We ran r2SCAN+rVV10 on an unsupported (-111) nanosheet comprising 6 cationic layers of m-ZrO2 (P21/c) (unpassivated slab, 1 Sn in place of Zr per 44 Å² in-plane cell, dopants in the surface cation plane) (remark: not checked against measurements) and found that its average effective coordination number of Sn is 5.9, its average Sn bond length is 2.101 angstrom, its average Bader effective charge of Sn is 2.49 e and its mean bond-vector change far from the dopant atoms is 0.00 angstrom.